Simulation summary

We ran PBE on BaSrZrTiO6 [F-43m] (remark: doubtful: it includes the strain energy of another functional's geometry) and found that its alloy formation enthalpy from the Fm-3m parent compounds Ba2ZrTiO6 and Sr2ZrTiO6 is 3.820 meV/atom.